monoclinic Mg₂Ag₈Sn (C2/m, monoclinic) | r²SCAN | silver 4d density of states at the Fermi energy per eV per silver atom 0.035 | tin 5s density of states at the Fermi energy per eV per tin atom 0.063 | tin 5p density of states at the Fermi energy per eV per tin atom 0.64